Calculated properties

According to PBEsol, SnGe2 [Cm] has a mean distance from Ge to its 4 nearest neighbours of 2.559 Å. At the PBE level, the (10-10) facet of WN [P6_3mc] (10.0 Å film) shows a surface energy of 1.2 J/m².